First-principles data

compound, case, theory, remark, result
single gas-phase pair of neutral Lu and Hg atoms, "lowest state found, impact parameter b = 0, vs. Ecm", scalar-relativistic LDA, not checked against measurements, minimum interatomic separation R_min in a collision at 1 eV 2.232 Å; minimum interatomic separation R_min in a collision at 3 eV 2.061 Å; minimum interatomic separation R_min in a collision at 10 eV 1.802 Å; minimum interatomic separation R_min in a collision at 30 eV 1.536 Å; minimum interatomic separation R_min in a collision at 100 eV 1.246 Å; minimum interatomic separation R_min in a collision at 300 eV 1.003 Å
single gas-phase pair of neutral Sn and Ta atoms, "lowest state found, impact parameter b = 0, vs. Ecm", scalar-relativistic CCSD(T), "not checked against measurements; lacks spin-orbit coupling, which matters here", minimum interatomic separation R_min in a collision at 100 eV 1.241 Å
single gas-phase pair of neutral Lu and Pb atoms, "lowest state found, impact parameter b = 0, vs. Ecm", scalar-relativistic CCSD(T), "not checked against measurements; lacks spin-orbit coupling, which matters here", minimum interatomic separation R_min in a collision at 1 eV 2.200 Å; minimum interatomic separation R_min in a collision at 3 eV 2.078 Å; minimum interatomic separation R_min in a collision at 10 eV 1.849 Å; minimum interatomic separation R_min in a collision at 30 eV 1.585 Å; minimum interatomic separation R_min in a collision at 100 eV 1.283 Å
single gas-phase pair of neutral Tc and Re atoms, "lowest state found, impact parameter b = 0, vs. Ecm", scalar-relativistic LDA, "not checked against measurements; lacks spin-orbit coupling, which matters here", minimum interatomic separation R_min in a collision at 1 eV 1.601 Å; minimum interatomic separation R_min in a collision at 3 eV 1.566 Å; minimum interatomic separation R_min in a collision at 10 eV 1.482 Å; minimum interatomic separation R_min in a collision at 30 eV 1.347 Å; minimum interatomic separation R_min in a collision at 100 eV 1.146 Å
an isolated pair of neutral Os and Tl atoms, "lowest electronic state found, head-on collision, by centre-of-mass energy", scalar-relativistic LDA, not checked against measurements, minimum interatomic separation R_min in a collision at 300 eV 1.032 Å; minimum interatomic separation R_min in a collision at 1000 eV 0.787 Å; minimum interatomic separation R_min in a collision at 3000 eV 0.594 Å